DFT results

## rhombohedral HgAuTe2 (R-3m), type: chalcopyrite
the relaxation of a second structure type (r2SCAN) results
relative volume change on going to the chalcopyrite phase: 24.3 %
ΔE_g (DFT) on going to the chalcopyrite phase: 0.00 eV